Calculated properties

| formula | symmetry | theory | Eb (lowest direct exciton) [eV] | optical reflectivity at a wavelength of 589 nm [%] | refractive index at a wavelength of 589 nm |
|---|---|---|---|---|---|
| yavapaiite-type SrGeP2O8 | C2/m | HSE06+BSE | 1.228 | 7.468 | 1.752 |